* gas-phase ion-pair formation e⁻ + MoCpH2 → MoCpH⁺ + H⁻ + e⁻: r²SCAN-D4//ωB97X-D3(BJ) (remark: not checked against measurements) thermochemical threshold energy at 0 K 8.41 eV
* pair of neutral Mn and Y atoms in vacuum, lowest-lying electronic state obtained: scalar-relativistic r²SCAN energy of the next electron configuration found above the lowest (0.3 Å apart) 0.04 eV, energy of the next electron configuration found above the lowest (0.35 Å apart) 0.30 eV, energy of the next electron configuration found above the lowest (0.4 Å apart) 0.64 eV, energy of the next electron configuration found above the lowest (0.45 Å apart) 0.24 eV, energy of the next electron configuration found above the lowest (0.5 Å apart) 0.07 eV, energy of the next electron configuration found above the lowest (0.6 Å apart) 0.72 eV